Simulation summary

Formula  Functional  Remark  Result
GaInAs2 strained by +1% and capped with AlInAs2, cation layer first  Ours   (LDA)  positive if it keeps its carrier in the second material  ΔE_v 0.206 eV; offset between the conduction band minima 0.615 eV
In4PAs3 strained by +1% and capped with InAs, cation layer first  Ours   (LDA)  positive if it keeps its carrier in the second material  ΔE_v -0.0440 eV; offset between the conduction band minima -0.130 eV
InAs strained by −0.5% and capped with AlAs, cation layer first  Ours   (PBE)  positive if it keeps its carrier in the second material  ΔE_v 0.194 eV; offset between the conduction band minima 1.04 eV
Al3InAs4 on SiGe6Sn at −0.8% strain, cation first  Ours   (r²SCAN)  positive if it keeps its carrier in the second material  ΔE_v 1.19 eV
AlGa3Sb4 strained by +0% and capped with Al3InAs3Sb, cation layer first  VASP (PBE)  positive if it keeps its carrier in the second material  ΔE_v 0.501 eV; offset between the conduction band minima -0.264 eV
AlGaAs2 on GaAs at −1% strain, cation first  Ours   (PBE)  positive if it keeps its carrier in the second material  ΔE_v 0.272 eV; offset between the conduction band minima 0.297 eV
Al3GaSb4 strained by −1% and capped with In4PAs3, cation layer first  Ours   (LDA)  positive if it keeps its carrier in the second material  ΔE_v 0.287 eV; offset between the conduction band minima -0.906 eV
GaInPAs strained by +1.5% and capped with InAs, cation layer first  VASP (PBE)  positive if it keeps its carrier in the second material  ΔE_v -0.239 eV; offset between the conduction band minima -0.372 eV
AlInAs2/Ge with a cation-terminated interface at +1% strain  Ours   (LDA)  positive if it keeps its carrier in the second material  ΔE_v 0.869 eV; offset between the conduction band minima 0.145 eV
In2PAs strained by +0.9% and capped with Al3GaAsSb3, cation layer first  Ours   (LDA)  positive if it keeps its carrier in the second material  ΔE_v -0.243 eV; offset between the conduction band minima 0.539 eV
Al2In2PAs3 on Al3InAs2Sb2 at −2% strain, anion first  HSE06 with PBE spin-orbit shift and PBE potential alignment  positive if it keeps its carrier in the second material  ΔE_v 0.373 eV; offset between the conduction band minima 0.0994 eV
GaIn3P4 on GaAs at −0.9% strain, cation first  Ours   (r²SCAN)  positive if it keeps its carrier in the second material  ΔE_v 0.258 eV; offset between the conduction band minima 0.131 eV
GaSb strained by +0% and capped with AlAs, cation layer first  Ours   (r²SCAN)  positive if it keeps its carrier in the second material  ΔE_v 0.691 eV; offset between the conduction band minima 0.0778 eV
MgZn3Se4 on Ga3InAs4 at +0.9% strain, cation first  HSE06 with PBE spin-orbit shift and PBE potential alignment  positive if it keeps its carrier in the second material  ΔE_v 1.52 eV; offset between the conduction band minima 0.166 eV
InP on −1%-strained InAs (anion first)  Ours   (r²SCAN)  positive if it keeps its carrier in the second material  ΔE_v 0.213 eV; offset between the conduction band minima 0.563 eV
GaSb strained by −0.5% and capped with AlIn3As4, cation layer first  VASP (LAK)  positive if it keeps its carrier in the second material  ΔE_v 0.785 eV; offset between the conduction band minima -0.413 eV
InAs strained by +0.1% and capped with In4P3As, cation layer first  VASP (LAK)  positive if it keeps its carrier in the second material  ΔE_v 0.186 eV; offset between the conduction band minima 0.351 eV
InAs strained by −0.65% and capped with GaInPSb, cation layer first  VASP (PBE)  positive if it keeps its carrier in the second material  ΔE_v -0.293 eV; offset between the conduction band minima 0.325 eV
AlGa3As2Sb2 strained by −0.9% and capped with GaIn3P2As2, cation layer first  VASP (PBE)  positive if it keeps its carrier in the second material  ΔE_v 0.432 eV; offset between the conduction band minima -0.208 eV
MgZnSe2 on +0%-strained Ga3InAs4 (anion first)  Ours   (r²SCAN)  positive if it keeps its carrier in the second material  ΔE_v 0.858 eV; offset between the conduction band minima 0.996 eV
InP on GaInAs2 at +2% strain, cation first  Ours   (PBE)  positive if it keeps its carrier in the second material  ΔE_v 0.374 eV; offset between the conduction band minima 0.463 eV
GaAs strained by −0.4% and capped with Ga3InP3As, cation layer first  HSE06 with PBE spin-orbit shift and PBE potential alignment  positive if it keeps its carrier in the second material  ΔE_v 0.275 eV; offset between the conduction band minima 0.0926 eV
GaIn3As3Sb strained by −1.2% and capped with In4P3As, cation layer first  HSE06 with PBE spin-orbit shift and PBE potential alignment  positive if it keeps its carrier in the second material  ΔE_v 0.454 eV; offset between the conduction band minima 0.323 eV
GaSb strained by +1.5% and capped with AlSb, cation layer first  Ours   (PBE)  positive if it keeps its carrier in the second material  ΔE_v 0.415 eV; offset between the conduction band minima 0.872 eV
Al3GaP4 on +2.5%-strained GaP (anion first)  Ours   (LDA)  positive if it keeps its carrier in the second material  ΔE_v 0.421 eV; offset between the conduction band minima -0.192 eV
GaSb strained by +0.9% and capped with Al4AsSb3, cation layer first  HSE06 with PBE spin-orbit shift and PBE potential alignment  positive if it keeps its carrier in the second material  ΔE_v 0.473 eV; offset between the conduction band minima 0.0994 eV
GaInP2 on Ga2PAs at +0.9% strain, cation first  VASP (LAK)  positive if it keeps its carrier in the second material  ΔE_v 0.172 eV; offset between the conduction band minima -0.0369 eV
InP on SiGe at −1% strain, cation first  VASP (PBE)  positive if it keeps its carrier in the second material  ΔE_v 0.568 eV; offset between the conduction band minima -0.275 eV